Simulation summary

elementary step cyclo[C(CH<sub>3</sub>)CCCHCH(O)]* → cyclo[C(CH<sub>2</sub>)CCCHCH(O)]* + H* on the Ir(100) surface by RPBE//rev-vdW-DF2 -> forward activation barrier from the adsorbed reactant 0.88 eV
CH<sub>3</sub>OH* → CH<sub>3</sub>* + OH* elementary step on ruthenium (0001) with 0.6 p-cymene molecules per square nanometre, 1.59 nm² cell, cymene: p-cymene by RPBE//rev-vdW-DF2 -> forward activation barrier from the adsorbed reactant 1.88 eV, E<sub>a</sub>,rev (from separately adsorbed products) 2.38 eV, apparent activation barrier, referenced to the gas-phase reactant 1.88 eV